First-principles data

rev-vdW-DF2 gives CHC adsorbed on Rh(111) precovered with 6.0 CH3C per nm² (1.01 nm² cell) a shortest bond from adsorbate C to surface Rh of 1.95 Å, a C-C bond length within the adsorbate of 1.39 Å and a C-H bond length within the adsorbate of 1.10 Å.

rev-vdW-DF2 gives CH3CH(CH2)CH3 adsorbed on Al/Rh-terminated RhAl(110) a shortest bond from adsorbate C to surface Rh of 2.20 Å and a longest C-C bond length within the adsorbate of 1.54 Å.